CClF3 (Freon 13) (space group #36) (P = 8 GPa) was studied in r2SCAN+D3(BJ) (remark: without LO-TO splitting), where its highest-frequency Γ mode without LO–TO splitting equals 1175 cm^-1.
Sn2C (space group #225) was studied in r²SCAN (remark: without LO-TO splitting), where its highest-frequency Γ mode without LO–TO splitting equals 110 cm^-1.
Within PET-OMat-S (machine-learned potential), CaNiGeSi2 (space group #107) (remark: without LO-TO splitting) is found to have a highest-frequency Γ mode without LO–TO splitting of 341 cm^-1.
Na4BaAs2 (space group #166) was studied in PET-OMat-S+D3(BJ) (machine-learned potential) (remark: without LO-TO splitting), where its highest-frequency Γ mode without LO–TO splitting equals 222 cm^-1.